freestanding (001)-oriented Hf₀.₅Zr₀.₅O₂ thin film 6 cation layers thick, cut from the ferroelectric orthorhombic Pca2_1 phase, P along c, Hf and Zr in alternate planes, 1×2 periodicity, 2 OH⁻ on the positive polar surface and 2 H⁺ on the negative polar surface, doping 2 Dy_Hf and 1 V_O per 53 Å², dopant sites in the top cation layer of the negative polar surface by PBEsol on r²SCAN+rVV10 geometries (remark: the same calculation in r2SCAN+rVV10 missed its lab check; includes a lasting rearrangement of the host; includes the doped film's leaving its phase with the dopants in the middle; includes a move of the O vacancy to the surface with the dopants in the middle) → Dy segregation energy relative to the film center, negative when favorable 0.009 eV per Dy
HfO₂ (hafnium oxide) [Pca2₁, No. 29], H–C complex (Hᵢ–C(O)), q = 0, S = 1/2, 3-fold coordinated O site with a mean Hf–O distance of 2.10 Å, approximate C1 symmetry by r²SCAN on HSE06 geometries (remark: this charge is never the stable one; the electron may be partly the host's own) → summed spin population Σρ(C) 0.65 electrons, summed spin population Σρ(H) 0.06 electrons, summed spin population Σρ(Hf) 0.11 electrons, summed spin population Σρ(O) 0.19 electrons
amorphous In-Ga-Zn oxide (In:Ga:Zn = 3:2:1), 11 O atoms (those within 4 Å of the defect) at interstitial H (charge -1; as H on metal; nearest metals In at 1.8 Å, Ga at 1.9 Å, Ga at 2.3 Å, In at 2.6 Å and Ga at 3.7 Å) by r2SCAN (remark: not checked against measurements; a learned potential made the glass; usually not the lowest form at this charge; includes a lasting rearrangement of the glass; without the cell's charged background, about 0.2 eV higher per unit of positive charge) → mean initial-state chemical shift in O 1s binding energy with respect to the same sites in the defect-free host -0.10 eV
amorphous InGaZnO_x (In/Ga/Zn molar ratio 2/3/1), O atom (of a hydroxyl; neighbours Ga at 1.88 Å (which has 4 O), In at 2.15 Å (6 O); H at 0.988 Å; 0.99 Å from the defect) at interstitial H (charge +1; as a hydroxyl; nearest metals Ga at 2.4 Å, In at 2.5 Å, Ga at 2.5 Å, Ga at 2.8 Å and Ga at 3.0 Å), 1 eV smearing, energy calibration from the experimental ZnO peak position by r²SCAN with a full core hole (remark: such values missed their lab check; a learned potential made the glass; includes a lasting rearrangement of the glass) → O K-edge XANES onset energy at σ = 0.25 Mb 533.77 eV, intensity-weighted mean energy of the O K-edge absorption (528–548 eV) 539.46 eV, O K-edge NEXAFS peak position (1st of 2) 535.5 eV, E_peak (O K-edge XAS, 2nd of 2 peaks) 538.2 eV
gas-phase reaction Al(CH3)I2 → AlI + CH3I by transition-state theory on ωB97M-V//PBE0-D3(BJ) with Lindemann falloff (remark: this method missed its lab check on main-group rates; the program warned about an electronic state) → log10(k/s⁻¹) at 300 °C and 100 Pa N₂ -21.9
an N dangling bond (backed by three Ga) with added Cl near the interface of Si3N4 on the polar faces of Al0.25Ga0.75N, 1.0 Å into the Al0.25Ga0.75N from interface 2, the N face, (000-1), of Al0.25Ga0.75N against Si3N4 by HSE06 (remark: one site in one model; the passivant also bonds to other atoms) → M_tot (spin) for charge state +1 1 μB, nearest-neighbor distance of the Cl atom, to N, charge state +1 1.728 Å, intrinsic atomic orbital (IAO) partial charge of Cl in charge state +1 0.34 e, largest Hirshfeld atomic magnetic moment, on N, in charge state +1 0.68 μB
TiSi₂ (titanium silicide) [Cmcm, No. 63], rearranged defect that replaces one Ti with B by PBEsol + defect scattering theory (remark: not checked against measurements; less reliable, as a host atom has left its site) → average residual resistivity per at.% over crystal directions, dilute limit 69.3 μΩ cm per at.%
a shorted capacitor of wurtzite Zn0.67Mg0.33O (0001) between C-ended TiC(111) electrodes, 8 cation planes thick, ordered alloy with zigzag chains of the rarer cation, rock-salt TiC strained to fit the film, single domain by RPBE on r²SCAN+rVV10 geometries (remark: the same calculation in r2SCAN+rVV10 missed its lab check; the electrode is strained by up to 6.1%; an electrode reconstructed; an interface reacted; a band edge may be pinned at the Fermi level; includes any change in the interface's bonding) → n-type Schottky barrier for P away from the electrode relative to P toward it 1.15 eV
amorphous In-Ga-Zn oxide (In:Ga:Zn = 1:1:2), O atom (bonded to 2 In and 2 Zn; 3.07 Å from the defect) at interstitial H (charge -1; as H on metal; nearest metals Zn at 1.7 Å, Zn at 1.8 Å, Zn at 2.8 Å, Zn at 3.0 Å and In at 3.0 Å) by HSE06 on r²SCAN geometries (remark: such values missed their lab check; a learned potential made the glass; usually not the lowest form at this charge) → C_Q(¹⁷O) 2.86 MHz
amorphous gallium zinc oxide with an atomic Ga:Zn ratio of 1:2, Zn atom (bonded to 4 O; 2.44 Å from the defect) at interstitial H (charge -1; as a hydroxyl; nearest metals Zn at 2.4 Å, Ga at 2.6 Å, Zn at 2.6 Å, Ga at 2.6 Å and Zn at 3.0 Å) by LAK on r²SCAN geometries (remark: such values missed their lab check; a learned potential made the glass; metals trap two of the electrons, and in HSE06 such forms are almost never as stable as charge +1) → electric quadrupole interaction constant C_Q(⁶⁷Zn) 23.9 MHz
amorphous gallium zinc oxide with an atomic Ga:Zn ratio of 2:1, O atom (bonded to 2 Ga and 1 Zn; 3.44 Å from the defect) at interstitial H (charge +1; as a hydroxyl; nearest metals Ga at 2.3 Å, Ga at 2.6 Å, Ga at 2.7 Å, Ga at 3.1 Å and Ga at 3.3 Å) by r2SCAN (remark: such values missed their lab check; a learned potential made the glass; includes a lasting rearrangement of the glass) → C_Q(¹⁷O) 6.67 MHz, asymmetry parameter of the nuclear quadrupole interaction 0.42
free-standing rutile (P42/mnm) GeO₂(110) slab with 6 cation layers, 2 Al_Ge and 1 V_O in a bare 2×1 cell of 36 Å², dopants in the first subsurface cation layer by LDA on r²SCAN+rVV10 geometries (remark: the same calculation in r2SCAN+rVV10 missed its lab check) → Al segregation energy with respect to the middle of the slab (negative values favor segregation) -0.094 eV per Al
porous methylated silica glass (SiCOH) containing two CH3 groups per three Si (modeled by Si₂₇C₁₈O₄₅H₅₄), reaction Si-O + CH3OH → Si-OCH3 + H-O of one molecule with one Si-O bond, single typical site: bond length 1.62 Å, Si under attack with 3 O and 1 C neighbors, departing O with 2 Si neighbors and a bond angle of 139° by r²SCAN+rVV10 (remark: not checked against measurements; the glass is a bond-switching model) → energy of the pre-reaction complex relative to the gas-phase molecule and the bare glass -0.43 eV
hydrogen interstitial defect in a-Sn-Zn-O, Sn/Zn = 1/1, number of atoms: 155, sample index: 4 by r²SCAN + transition-state theory (remark: a learned potential made the glass; the activation energy is too high, to judge by measurements on In-Ga-Zn oxides) → log10 defect diffusivity (cm²/s), 200 °C, EF at conduction band minimum, trapping at q = -1 -13.7
polar Pca2_1 Hf₀.₅Zr₀.₅O₂(001) slab between the (110) faces of two tungsten electrodes shorted together, 8 cation planes thick, ordered alloy, bcc W strained to fit the film, abrupt single-domain model, polarization counted from cubic fluorite, with Ru in place of the metal of the electrode's first plane at its top interface, polarized away from the top interface, planes counted from the interface that the polarization points away from by r²SCAN+rVV10 (remark: not checked against measurements) → layer-averaged cation Bader charge (cation layer 1) 2.55 e, layer-averaged cation Bader charge (cation layer 2) 2.67 e, layer-averaged cation Bader charge (cation layer 3) 2.67 e, layer-averaged cation Bader charge (cation layer 4) 2.67 e, layer-averaged cation Bader charge (cation layer 5) 2.67 e, layer-averaged cation Bader charge (cation layer 6) 2.67 e
(1̄11) face of β-ZrF₄, ligand transfer F* + SnCl4 → Cl* + SnFCl3, which hands Cl to a top Zr atom (originally bonded to 6 F), 1.80 nm² slab cell by ωB97M-V//r²SCAN+rVV10 (remark: r2SCAN+rVV10 missed its lab check on barriers; a lower path may exist; the saddle may be that of another motion) → activation energy Ea, referenced to the adsorbed state 0.65 eV, relative energy of the transition state, with the separated reactants as zero 0.07 eV, reverse barrier from the adsorbed products 0.34 eV, overall barrier including desorption (largest rise from any state to a later one) 1.23 eV
adsorbate-free cubic-phase TaN(100) with structural distortion, C atom (bonded to 2 F and C, and to Ta of the surface; C-F 1.37 to 1.47 Å, C-C 1.51 Å, C-surface Ta 2.28 Å) of intact adsorbed hexafluorobutadiene, surface concentration Γ = 0.65 nm⁻² by RPBE ΔSCF on r²SCAN+rVV10 geometries (remark: not checked against measurements; the thin slab distorts; the surface is metastable, as it has a lower form; the slab is probably too thin, so it may be 0.4 eV off; at best metastable, as a reacted form is lower) → C 1s binding energy shift with respect to C bound to 2 F and another C in gaseous C₄F₆ (adsorbate-free surface's work function added) -4.44 eV
β-Si3N4(0001) with 6.0 NH2 and 6.0 NH per nm², etch step (*N)SiF3 + COF2(g) → *N(COF) + SiF4(g) (COF2 breaking the last Si-N back bond; once the site has reacted with 2 HF; the site also has a dative bond), 1.50 nm² cell by RPBE//r²SCAN+rVV10 (remark: r2SCAN+rVV10 missed its lab check on barriers; a higher saddle may lie on the way; a lower path may exist; other bonds change too; the by-product is still bonded; the reference surface relaxed to a lower form; the saddle covers only a later part of the step; the saddle covers only part of the step) → reverse barrier from the adsorbed products 3.32 eV
CH3CHOH adsorbed on Ru(0001) precovered with 1.3 cod per nm², 1.59 nm² cell, cod: 1,5-cyclooctadiene by RPBE//rev-vdW-DF2 (remark: the same calculation in rev-vdW-DF2 missed its lab check on clean surfaces; the clean surface's cell may differ in width) → change in E_ads with respect to the pristine surface (positive = less strongly bound) 0.25 eV
gaseous NbCl5(NCMe), name: (acetonitrile)pentachloroniobium by r²SCAN-D4//ωB97X-D3(BJ) (remark: not checked against measurements) → vertical IP 9.52 eV, adiabatic ionization energy 9.14 eV, EA_vert 2.01 eV, vertical detachment energy of the anion (weakly bound fragments) 3.46 eV
monolayer In₂O₃ in the α-In₂Se₃ structure, homogeneous switching at fixed cell by LDA (remark: not checked against measurements) → ΔEsw 0.41 meV per 5-atom cell
bimolecular gas-phase abstraction step GeH₃ + NiCl₂ → GeH₃Cl + NiCl by ωB97X-D3(BJ) → reaction entropy change ΔS at 298 K and a pressure of 1 bar -7.8 J/(mol K), ΣZPE(products) − ΣZPE(reactants) 8.0 kJ mol⁻¹
α-cristobalite SiO₂(101) with a single-silanol density of 4.9 nm⁻², band of the rock of CH3 bonded to two Al (mixed with the Si-O stretch of OH bonded to Al and Si; the higher in wavenumber of 2 such; one mode per cell) at the reacting site after the step O-SiMe3* + Al2Me6 → O-Al2Me5* + SiMe4 (earlier: SiMe3(NMe2) binds at O-H and loses NMe2 as HNMe2), 1.6 nm² per periodic cell by rev-vdW-DF2 (remark: such values missed their lab check in r2SCAN+rVV10; the product may have lower forms) → harmonic vibrational frequency 824 cm^-1
adsorbate-free monoclinic ZrO₂(001) surface, ordered monolayer of the sulfonic acid C6H6O3S (R-SO3H → RSO3* + H*, R = phenyl, H* on a surface anion), 2.48 × 10¹⁴ molecules/cm², 2 per cell by rev-vdW-DF2 (remark: not checked against measurements; the surface may rebuild to a lower form; includes a rearrangement of the surface) → energy change per molecule on reaction of the gas with the uncoated surface (negative if energy is released) -2.96 eV, monolayer formation energy per unit area from the uncoated surface and the gas (negative if favourable) -7.4 eV/nm²
a bilayer of MoSiGeN4 (N-Ge-N-Mo-N-Si-N from the bottom) on MoSiGeN4 (N-Si-N-Mo-N-Ge-N from the bottom) in AbBcBbA BaAcAaB stacking, sites lettered from the bottom, anions in capitals by rev-vdW-DF2 (remark: not checked against measurements) → interlayer separation measured between the facing planes of atoms 2.827 Å, interlayer shear phonon frequency with the layers treated as rigid 20.3 cm^-1, rigid-layer breathing mode frequency 30.9 cm^-1
reaction MoO2Br2(g) + 3 SiHCl3(g) + 5 H2(g) → MoSi2(s) + SiBr2(g) + 9 HCl(g) + 2 H2O(g) by optB88-vdW//rev-vdW-DF2 (remark: this method missed its lab check, putting depositions too far uphill) → ΔEel for the reaction 6.82 eV, Gibbs free energy change at 200 °C for gaseous reactants and products each at 1 bar 4.93 eV, Gibbs free energy change at 300 °C for gaseous reactants and products each at 1 bar 4.47 eV, Gibbs free energy change at 400 °C for gaseous reactants and products each at 1 bar 4.03 eV
reaction 12 Al(CH3)2Cl(g) + ScBr3(g) → Al3Sc(s) + 6 Al(CH3)Cl2(g) + 3 AlBr(g) + 18 CH3(g) by CCSD(T) with measured sublimation enthalpies and rev-vdW-DF2's formation energy of the solid → reaction enthalpy ΔH at T = 298 K 35.20 eV
bare MgO(100), one impact of a neutral 50 eV Ar atom, incident along the normal, aimed at a point 0.1 Å from the highest atom, which is O, on a line that passes 0.09 Å from O at the top and 0.10 Å from Mg 2.1 Å below the top, slab at 0 K, depths below the host's highest atom, negative above it by r²SCAN molecular dynamics (remark: one trajectory, not a mean) → projectile–nearest-atom separation at 50.7 fs 2.18 Å, projectile–nearest-atom separation at 110.6 fs 2.46 Å, projectile–nearest-atom separation at 141.2 fs 2.85 Å, projectile–nearest-atom separation at 168.6 fs 3.49 Å, projectile–nearest-atom separation at 196.1 fs 4.12 Å
amorphous InGaZnO_x (In/Ga/Zn molar ratio 1/4/1), O atom (bonded to 1 In and 2 Ga; to 3 Ga without the defect; 2.30 Å from the defect) at an O vacancy (charge +2; the missing O was bonded to 3 In and 1 Ga; nearest metals In at 2.4 Å, In at 2.5 Å, In at 2.5 Å, Ga at 2.5 Å and Ga at 3.2 Å) by HSE06 on r²SCAN geometries (remark: such values missed their lab check; a learned potential made the glass; includes a lasting rearrangement of the glass) → C_Q(¹⁷O) 6.17 MHz
Si(100)-(2×1) with one NH₂ and one H coadsorbed on each dimer in a non-alternating arrangement along the row, O atom (bonded to 2 Si of the surface; O-surface Si 1.65 to 1.67 Å) of reacted RuO4 (split into ORu (on Si) and 3 × O (on Si)), surface concentration Γ = 0.85 nm⁻² by r²SCAN+rVV10 (remark: other products may be lower) → vertical position with respect to the top non-H surface atom prior to adsorption -1.9 Å
bare hexagonal La2O3(0001), gain peak (mostly the umbrella of CH3 bonded to Si) in the infrared difference spectrum (after less before, reacting groups only, field normal to the surface, 20 cm-1 line width) of the step SiMe3(NMe2) → SiMe3* + NMe2*, 1.2 nm² cell by r²SCAN+rVV10 (remark: not checked against measurements; the product may have lower forms) → gain in integrated IR intensity per cell, taken as that of one line of matching height 12 km/mol
B-Y codoped zincblende AlN with 4.17% and 4.17% of the cations replaced, respectively, 0 GPa, Al₄₄B₂Y₂N₄₈ quasirandom supercell, single configuration by r²SCAN+rVV10 → average Bader charge of Al 2.49 e, average Bader charge of Y 1.95 e, average Bader charge of B 2.15 e, average Bader charge of N -2.45 e